PBEsol ΔSCF on r2SCAN+rVV10 geometries predicts that a surface Si atom (bonded to 3 N, and to N of the adsorbate; 0.2 Å below the adsorbate-free surface's top heavy atom; one of 3 alike) beside intact adsorbed Zr(NMe2)4 on bare (0001) face of beta-Si3N4 (surface concentration Γ = 0.67 nm⁻²) (remark: its lab check passed, but had no case like this; the surface is metastable, as it has a lower form; partly dissociated, with a bond stretched by over 18%) has a core-level Si 2p3/2 binding energy (from the vacuum level of the adsorbate-free surface, calibrated to one measured line) of 106.96 eV and a core-level Si 2p3/2 binding-energy shift (relative to the substrate's own line) of 0.23 eV.